First-principles data

crystal, symmetry, theory, theoretical least direct gap [eV]
K2HfBr6, "Fm-3m, No. 225", HSE06, 4.21